First-principles data

Ag2SiP2 [I-42d] by DFT (r2SCAN) → ρ 5.53 g/cm3, formation energy with respect to competing phases -15 meV/atom, E_coh 3.55 eV/atom
tetragonal HfTiAs [I4/mmm] by DFT (r2SCAN) → ρ 9.67 g/cm3, E_coh 5.63 eV/atom, total DOS at the Fermi energy 0.436 per eV per atom
cubic PuIn3 [Pm-3m] by DFT (r2SCAN) → ρ 9.67 g/cm3, E_coh 3.04 eV/atom, total DOS at the Fermi energy 0.69 per eV per atom [experiment: density = 9.9 g/cm³ (partially ordered AuCu3 type, X-ray)]
rhombohedral MnFe2TcO6 [R3] by r²SCAN+U → ρ 5.60 g/cm3, formation energy with respect to competing phases 21 meV/atom
Li2FeCrO4 [Pmm2] by r²SCAN+U → ρ 4.33 g/cm3, formation energy with respect to competing phases 33 meV/atom
rhombohedral RbTaN2 [R-3m] by DFT (r2SCAN) → ρ 8.39 g/cm3, formation energy with respect to competing phases 193 meV/atom, E_coh 5.46 eV/atom
LiH2F3 [P3121] by DFT-PBE → ρ 1.62 g/cm3, formation energy with respect to competing phases 22 meV/atom, E_coh 3.63 eV/atom
Lu5Os3Ir8B2 [Amm2] by DFT (r2SCAN) → ρ 17.37 g/cm3, formation energy with respect to competing phases 30 meV/atom, E_coh 7.14 eV/atom, total DOS at the Fermi energy 0.62 per eV per atom
tetragonal CsH [I4_1/amd] by DFT (r2SCAN) → ρ 3.48 g/cm3, formation energy with respect to competing phases 111 meV/atom, E_coh 1.66 eV/atom [experiment: CsH (Fm-3m): cohesive energy = 82.7 kcal/mol (298 K); CsH (cubic, Fm-3m): density = 3.41 g/cm³]
tetragonal YRh2Si2 [I4/mmm] by DFT-PBE → ρ 7.08 g/cm3, formation energy with respect to competing phases -91 meV/atom, E_coh 6.08 eV/atom, total DOS at the Fermi energy 0.48 per eV per atom
rhombohedral RbNdS2 [R-3m] by r²SCAN+rVV10 → ρ 4.19 g/cm3, formation energy with respect to competing phases -160 meV/atom
orthorhombic Li2AuBi [Cmcm] by DFT (r2SCAN) → ρ 8.22 g/cm3, formation energy with respect to competing phases 33 meV/atom, E_coh 2.68 eV/atom, total DOS at the Fermi energy 0.04 per eV per atom
LiV2F6 [P-31c] by DFT (r2SCAN) → ρ 3.80 g/cm3, formation energy with respect to competing phases 15 meV/atom, E_coh 5.02 eV/atom, total DOS at the Fermi energy 0.46 per eV per atom
SrLaCuFeO5 [P4mm] by r²SCAN+U → ρ 5.98 g/cm3, formation energy with respect to competing phases 39 meV/atom
orthorhombic WI2Cl2 [Cmmm] by DFT (r2SCAN) → ρ 5.35 g/cm3, formation energy with respect to competing phases 73 meV/atom, E_coh 3.15 eV/atom, total DOS at the Fermi energy 0.54 per eV per atom
InSb [P42/mnm] by DFT (r2SCAN) → ρ 5.28 g/cm3, formation energy with respect to competing phases 71 meV/atom [experiment: InSb (F-43m): density = 5.775 g/cm³ (298 K)]